* tetragonal La4Si2O7Se3 in I41/amd, Zr_La defect, Wyck. 16h, x/a = 0, y/b = 0.01, z/c = 0.33: DFT-HSE06 E(+2/+1) - E_VBM 0.04 eV, E_CBM - E(+2/+1) 3.29 eV, E(+1/0) - E_VBM 2.21 eV, E_CBM - E(+1/0) 1.12 eV, E(0/-1) - E_VBM 2.66 eV, E_CBM - E(0/-1) 0.67 eV
* NaSmSe2 in R-3m, Na vacancy: r²SCAN+rVV10 with HSE06 band edges (remark: further charges may be stable; 4f levels left out) E(0/-1) - E_VBM 0.06 eV, E_CBM - E(0/-1) 2.48 eV